DFT results

| crystal | symmetry | system | method | result |
|---|---|---|---|---|
| VCoPdPt | I-4m2 | - | r²SCAN+SOC | orbital moment of V for c-axis magnetisation 0.013 μB; orbital moment of Co for c-axis magnetisation 0.059 μB; orbital moment of Pd for c-axis magnetisation 0.014 μB; V orbital moment for magnetization along the a axis 0.007 μB; Co orbital moment for magnetization along the a axis 0.068 μB |
| two-layer pseudowollastonite (CaSiO3) | C2/c, no. 15 | Cl(O), 8f (0.23, 0.4, 0.39) | r²SCAN with HSE06 band edges | 0–0 transition energy for hole capture starting from charge state -1 4.18 eV; relaxation energy for hole capture in charge state -1 1.95 eV; average vibrational quantum for hole capture by a center of charge -1 62 meV; classical barrier height Eb for nonradiative h⁺ capture at q = -1 0.64 eV; free-to-bound emission peak (radiative hole capture, initial q = -1) 2.23 eV; PL FWHM (300 K, hole capture, initial charge -1) 0.89 eV |
| Sc3Mg2Co intermetallic | Cmmm, no. 65 | - | r²SCAN+SOC | magnetocrystalline anisotropy K 0.037 MJ/m³; magnetocrystalline anisotropy (MCA) 0.030 meV per magnetic atom |
| La2CoPt intermetallic | Amm2, no. 38 | - | r2SCAN | mean spins by Hirshfeld partitioning (Co) 1.24 μB |
| Sr2Ge3O8 | C2/m, no. 12 | Ge(i) | r²SCAN with HSE06 band edges | PL FWHM (300 K, hole capture, initial charge 0) 0.86 eV |
| Sc5MnCu4 intermetallic | P4/mmm, no. 123 | - | r²SCAN+SOC | Mn orbital moment for magnetization along the a axis 0.007 μB; orbital moment of Mn for c-axis magnetisation 0.009 μB |
| Cu2ZnSnTe2Se2 | Fmm2, no. 42 | - | r²SCAN+rVV10 | Cu rms displacement from equilibrium along a, ⟨u_a²⟩^(1/2), at 298 K 0.131 Å; square root of the b-axis mean-square displacement of Cu at 298 K 0.134 Å; Cu c-axis RMS displacement at 298 K 0.136 Å; Zn rms displacement from equilibrium along a, ⟨u_a²⟩^(1/2), at 298 K 0.124 Å; square root of the b-axis mean-square displacement of Zn at 298 K 0.121 Å; Zn c-axis RMS displacement at 298 K 0.120 Å |
| V6O5F19 | Cm, no. 8 | - | r²SCAN+U+rVV10 | energy above the ground-state hull 15 meV per atom |